Calculated properties

When a Ga atom (with a share of the trapped electrons; neighbours O at 1.85, 1.93 and 1.97 Å; nearest metal Zn at 2.42 Å; 1.53 Å from the defect) at an O vacancy (charge 0; the missing O was bonded to 1 Ga and 3 Zn; nearest metals Ga at 1.5 Å, Zn at 1.5 Å, Zn at 2.6 Å, Zn at 2.7 Å and Ga at 3.6 Å) in glassy InGaZnO4 is calculated with DFT (r2SCAN) (remark: not checked against measurements; a learned potential made the glass; with the core hole its sign may differ), the Ga 1s binding energy shift without final-state effects, relative to the Ga average in the defect-free film is 0.15 eV and the initial-state ΔBE(Ga 1s) vs. the same atom without the defect is -0.01 eV.
We ran transition-state theory on rev-vdW-DF2//r²SCAN+rVV10 on the reaction O-[C3H9Si]* + AlMe3 → O-AlMe2* + [C3H9Si]Me (AlMe3 = trimethylaluminium) at a full inhibitor layer of (dimethylamino)trimethylsilane (bound by SiMe3(NMe2) + H* → SiC3H9* + C2H7N; 2.8 per nm²) on a-SiO2 with a surface OH coverage of 4.1 per nm² (1.45 nm² supercell, gas pressure 10 Pa) (remark: not checked against measurements; one patch of a glass that a learned potential made; the slab has a lower form; with estimated vibrations) and found that its log10 of the site-normalised net rate (s⁻¹) at 150 °C, parallel reactions not considered is -18.9, its log10 of the site-normalised net rate (s⁻¹) at 250 °C, parallel reactions not considered is -15.9 and its log10 of the site-normalised net rate (s⁻¹) at 350 °C, parallel reactions not considered is -13.9.